Simulation summary

1. orthorhombic Sc5Si6 in Cmmm, (131)-oriented surface: r2SCAN workfunction 4.1 eV
2. Pd6Si in Cmcm, (113) surface: r2SCAN workfunction 4.9 eV
3. hexagonal Zr6FeBi2 in P-62m, (0001)-oriented surface: r2SCAN workfunction 3.3 eV
4. monoclinic HfZr4O in C2/c, (20-1)-oriented surface: r2SCAN workfunction 4.2 eV
5. rhombohedral CaNi3 in R-3m, (10-11)-oriented surface: r2SCAN workfunction 2.9 eV
6. Ba3Ag3In in Cmcm, (021) surface: r2SCAN workfunction 2.3 eV
7. orthorhombic CaRhSn2 in Cmcm, (041)-oriented surface: r2SCAN workfunction 3.7 eV
8. hexagonal ThMnCo4 in P-6m2, (11-21)-oriented surface: r2SCAN workfunction 3.8 eV
9. hexagonal Ti5Si3 in P6_3/mcm, (10-12)-oriented surface: r2SCAN workfunction 4.1 eV; vs expt.: Ti5Si3 (P63/mcm): work function 3.71 eV
10. tetragonal SmNi2Sb2 in P4/nmm, (103)-oriented surface, nonmagnetic calculation: r²SCAN+rVV10 workfunction 4.2 eV
11. tetragonal Cu13Al3 in P4/mmm, (114)-oriented surface: r2SCAN workfunction 4.9 eV
12. orthorhombic ZrTiCo in Pnma, (112)-oriented surface, nonmagnetic calculation: r2SCAN workfunction 3.9 eV
13. orthorhombic CsCuSe2 in Pmmm, (011)-oriented surface: r2SCAN workfunction 4.1 eV
14. tetragonal La4Zn2O in I4/mmm, (103)-oriented surface: r2SCAN workfunction 2.5 eV
15. cubic Sc3GaC in Pm-3m, (110)-oriented surface: r2SCAN workfunction 2.4 eV
16. cubic ordered Ta0.5Nb0.5 in Pm-3m, (110)-oriented surface: r2SCAN workfunction 4.7 eV
17. orthorhombic Sr2CuGeSi2 in Fmmm, (110)-oriented surface: r2SCAN workfunction 3.4 eV
18. orthorhombic Zr6Tc5Au in Immm, (123)-oriented surface: r2SCAN workfunction 4.2 eV
19. tetragonal AgCu2AsTe4 in I-42m, (103)-oriented surface: r²SCAN+rVV10 workfunction 5.1 eV
20. tetragonal ZrRhCu in P4/nmm, (112)-oriented surface: r2SCAN workfunction 3.9 eV
21. monoclinic Y2Tc2C3 in C2/m, (001)-oriented surface: r2SCAN workfunction 4.4 eV
22. tetragonal Hf2NbTe2 in I4/mmm, (001)-oriented surface: r²SCAN+D4 workfunction 4.0 eV
23. YPt2Si in Pnma, (101) surface: r2SCAN workfunction 3.0 eV
24. orthorhombic Zr2Ni2Cu in Immm, (121)-oriented surface, nonmagnetic calculation: r2SCAN workfunction 4.1 eV
25. monoclinic Hf4CuSi4 in C2/m, (100)-oriented surface: r2SCAN workfunction 4.3 eV
26. orthorhombic Dy3CuO in Cmcm, (001)-oriented surface: r2SCAN workfunction 2.9 eV
27. rhombohedral Sc4BSe3 in R-3m, (01-18)-oriented surface: r2SCAN workfunction 3.5 eV
28. orthorhombic MoCr3 in Cmcm, (010)-oriented surface: r2SCAN workfunction 4.6 eV
29. orthorhombic Mo2BeB in Amm2, (120)-oriented surface: r2SCAN workfunction 4.3 eV
30. rhombohedral Ir2Ge3 in R-3c, (01-12)-oriented surface: r2SCAN workfunction 4.5 eV
31. monoclinic Nb2V2C3 in C2/m, (101)-oriented surface: r2SCAN workfunction 3.6 eV
32. V13Re2 in P-1, (023) surface: r2SCAN workfunction 4.8 eV